compound	space group	system	functional	remark	result
PdTe2	-	sheet	WC	doubtful	mh* (harmonic average over directions) 1.155 m0
SrSbBr	No. 43	-	AM05	-	V/N 34.3 Å3/atom
lead chloride	-	2D sheet	DFT (PBEsol)	-	electron affinity χ 4.27 eV
Hg3S2Se	No. 164	-	DFT (PBEsol)	without LO-TO splitting	highest optical phonon frequency at Γ 211 cm⁻¹